First-principles data

HISS gives Mg5CdTe2SSe3 in Pmm2 (remark: doubtful: it includes the strain energy of another functional's geometry) an energy of mixing from Mg5CdS3Se3 and Mg5CdTe3Se3 in the Pmm2 structure of 17.70 meV/atom.